Simulation summary

We ran r²SCAN on In2Rh2O7 (Fd-3m) and found that its enthalpy of formation is -1.32 eV atom⁻¹.
We ran r²SCAN on Pt2Ag3Au2 (C2/m) and found that its unscreened Drude plasma energy is 5.41 eV, its unscreened plasma energy (minimum over polarisation directions) is 5.02 eV, its energy of the lowest-lying plasmon is 22.57 eV, its localized surface plasmon resonance quality factor −ε_1/ε_2 at 633 nm is 0.45, its fraction of incident sunlight absorbed by an opaque specimen is 34 % and its daylight transmission at 10 nm thickness is 27 %.
When LiRaCuF6 (P312) is calculated with HSE, the calculated min. direct gap is 4.12 eV and the calculated band gap with SOC is 4.00 eV.
We ran r²SCAN on BaGdF5 (C2/c) and found that its Gd magnetic moment is 6.87 μB.